DFT results

1. NaLi3PdH4 (I4mm): r2SCAN meta-GGA net moment 0.00 μB/atom